* rhombohedral nickel subsulfide(0001) surface, 9.3 Å thick: DFT (r2SCAN) (remark: doubtful: it includes the strain energy of another functional's geometry) surface energy σ 1.44 J m-2
* GaInAsSb(11-20) surface [P3m1], 4.4 Å thick: DFT (PBE) surface energy σ 0.32 J m-2
* TiCo [Pm-3m], (110) surface, 10.4 Å film: EAM (force field) surface energy σ 1.70 J m-2
* CaCo2As2 [I4/mmm], (101) surface, 3.7 Å film: DFT-LDA (remark: doubtful: it includes the strain energy of another functional's geometry) surface energy σ 1.24 J m-2